DFT results

Formula	Space group	Case	Theory	Remark	Change in net spin moment caused by a single vacancy [Bohr magnetons]
ScNaSi2O6	C2/c, no. 15	neutral oxygen-site vacancy (VO)	r2SCAN meta-GGA	-	0.00
Ag2HgGeTeS3	Cm	neutral Ag vacancy	r2SCAN+rVV10	-	0.00
InAlO3	P63/mmc	neutral O vacancy	HSE06 hybrid DFT	-	0.00
TlSe-type thallium indium disulfide	I4/mcm, no. 140	neutral indium-site vacancy (VIn)	r2SCAN meta-GGA	-	0.00
LiSrN (lithium strontium nitride)	P42/mmc, no. 131	neutral nitrogen-site vacancy (VN)	r2SCAN meta-GGA	unsure	0.00
Zn3BeS4 (zinc beryllium sulfide)	I-42m, no. 121	neutral sulfur-site vacancy (VS)	r2SCAN meta-GGA	-	0.00
CdHf6N4 (cadmium hafnium nitride)	Cmcm, no. 63	neutral nitrogen-site vacancy (VN)	r2SCAN meta-GGA	-	0.00
ordered Ga0.5Al0.5N	P3m1, no. 156	neutral gallium-site vacancy (VGa)	r2SCAN meta-GGA	-	3